First-principles data

[LAK on r2SCAN geometries] amorphous InGaZnO₄ cooled from the melt at 3 K/ps, hydroxyl's O at interstitial H (charge -1; with two electrons trapped on metals) (remark: such values missed their lab check; a learned potential made the glass; some sites may ionize in a larger cell; some sites aren't minima in HSE06; most sites include a lasting rearrangement of the glass; most sites are probably less stable than at charge +1): site-averaged magnitude of C_Q for ¹⁷O (33 sites) = 5.75 MHz, minimum magnitude of the ¹⁷O quadrupolar coupling constant C_Q over 33 sites = 3.33 MHz, largest absolute ¹⁷O quadrupole coupling constant C_Q among 33 sites = 7.85 MHz, 1σ spread in the magnitude of C_Q(¹⁷O) across 33 sites = 1.12 MHz, mean magnitude of the ¹⁷O quadrupolar coupling constant C_Q over the 4 sites coordinated by 1 Ga and 1 Zn = 6.16 MHz, mean magnitude of the ¹⁷O quadrupolar coupling constant C_Q over the 4 sites coordinated by 2 In and 1 Zn = 5.17 MHz
[LAK on r2SCAN geometries] amorphous In-Ga-Zn oxide (In:Ga:Zn = 1:1:2), O atom (of those within 4 Å) whose 1s level changes most at interstitial H (charge -1) (remark: such values missed their lab check; a learned potential made the glass; some sites include a lasting rearrangement of the glass; most sites probably have a lower form): site-averaged magnitude of C_Q for ¹⁷O (33 sites) = 3.28 MHz, minimum magnitude of the ¹⁷O quadrupolar coupling constant C_Q over 33 sites = 1.09 MHz, largest absolute ¹⁷O quadrupole coupling constant C_Q among 33 sites = 5.21 MHz, 1σ spread in the magnitude of C_Q(¹⁷O) across 33 sites = 1.19 MHz, mean magnitude of the ¹⁷O quadrupolar coupling constant C_Q over the 4 sites coordinated by 2 In and 1 Ga = 3.99 MHz, ¹⁷O NQCC magnitude abs(C_Q), averaged over the 3 sites where it is bonded to 2 In, 1 Ga and 1 Zn = 2.16 MHz